{"formula": "Zr4IrGa", "sg": "I422", "case": "(100) surface, 9.9 Å film", "xc": "optB88-vdW", "work function [eV]": 3.56}
{"formula": "corundum-type V2O3", "case": "P(O), substitution level 1/24", "xc": "hybrid DFT (HSE06)", "remark": "doubtful: it includes the strain energy of another functional's geometry", "energy of substitution [eV]": 7.65}